Task: estimate the PET-OMAD-S (machine-learned potential) result for willemite-II Si3N4 (1.5 GPa).
Answer: enthalpy relative to the P31c phase 75.03 meV atom⁻¹